First-principles data

formula; space group; case; functional; result; experiment
alpha-B2O3; P3121; neutral O vacancy (site 2 of 2), 45-atom cell; DFT-PBEsol; "mean outward shift of the defect site's first shell of neighbours -0.293 Å; largest shift of a host atom 0.350 Å"; -
(11-20)-oriented SnGeSTe surface; #160; 4.2 Å thick film; HSE06@PBE; calculated band gap 1.6 eV; -
HfFeGe; #189; -; DFT-PBEsol; volume 15 Å³/atom; -
geikielite (magnesium titanate); -; -; DFT (LDA); static permittivity 18; static permittivity 16.5 (ceramic, at microwave frequency, sintered at 1350 C, slow cooled)
BaSrF2Cl2; #74; -; DFT (LDA); volume 20 Å³/atom; -
ScGa3O6; R3; -; AM05; "hole mass (harmonic mean over directions) 1.937 m_e; energy of mixing from Sc2O3 and Ga2O3 in the R-3c structure 24.90 meV/atom"; -
Hf2SnS3Se3; #8; free-standing 2D crystal, 1-layer slab; PBE+D3(BJ); "mean distance to the nearest neighbour 2.591 Å; height between the outermost atoms 3.406 Å; lattice constant a 3.697 Å; lattice constant b 19.20 Å"; -
Li3Bi; P63/mmc; -; PBE0; "calculated widest gap near the Fermi level 1.417 eV; calculated gap between filled and empty levels 1.417 eV"; Li3Bi (Fm-3m): band gap 0.7 eV (thermal gap)